DFT results

With HSE06 on r²SCAN geometries, we obtain for an In atom (with a share of the trapped electrons; neighbours O at 2.13, 2.19, 2.20 and 2.51 Å; nearest metal Zn at 2.75 Å; 3.85 Å from the defect) at an O vacancy holding one H (charge -1; as H on metal; the missing O was bonded to 1 Ga and 2 Zn; nearest metals Ga at 1.7 Å, Zn at 1.9 Å, Zn at 2.1 Å, Ga at 3.2 Å and Ga at 3.6 Å) in am-InGaZnO4 (remark: such values missed their lab check, which had only other elements; a learned potential made the glass; it may ionize in a larger cell; metals trap two of the electrons, and in HSE06 such forms are almost never as stable as charge +1) a ¹¹⁵In quadrupolar coupling constant C_Q of -307 MHz and a ηQ of 0.41. Calculations on an In atom (neighbours O at 2.10, 2.19, 2.28, 2.32 and 2.42 Å; H at 1.77 Å; nearest metal Ga at 3.10 Å; 1.77 Å from the defect) at interstitial H (charge -1; as H on metal; nearest metals In at 1.8 Å, In at 2.2 Å, Zn at 2.4 Å, In at 2.5 Å and In at 3.1 Å) in a-In–Ga–Zn–O with cation ratio In:Ga:Zn = 4:2:3 with HSE06 on r²SCAN geometries (remark: such values missed their lab check, which had only other elements; a learned potential made the glass; usually not the lowest form at this charge) yield a ¹¹⁵In quadrupolar coupling constant C_Q of -406 MHz and a ηQ of 0.25. Calculations on an In atom (bonded to 6 O at 2.13 to 2.29 Å) in amorphous In2O3 (defect-free, quenched sample 1) with r²SCAN with semicore states (remark: such values missed their lab check, which had only other elements; a learned potential made the glass) yield a ¹¹⁵In quadrupolar coupling constant C_Q of 173 MHz. With HSE06 on r²SCAN geometries, we obtain for an In atom (bonded to 5 O and 1 H; to 6 O without the defect; 1.93 Å from the defect) at an O vacancy holding two H (charge 0; as two H on metals; the missing O was bonded to 2 In, 1 Ga and 1 Zn; nearest metals Ga at 2.2 Å, Zn at 2.2 Å, In at 2.2 Å, In at 2.3 Å and In at 3.6 Å) in a-In–Ga–Zn–O with cation ratio In:Ga:Zn = 10:1:1 (remark: such values missed their lab check, which had only other elements; a learned potential made the glass) a ¹¹⁵In quadrupolar coupling constant C_Q of -145 MHz.